Simulation summary

compound, space group, system, method, defect formation energy [eV]
Ge₃Si, P6̄m2, "neutral V_Si center, Si-rich environment, 32 atoms per supercell", DFT-r2SCAN, 2.51
In2AlPAs2, Cm, "neutral Al interstitial, 30-atom cell, from the pure elements", MACE-MPA-0 (machine-learned potential), 2.07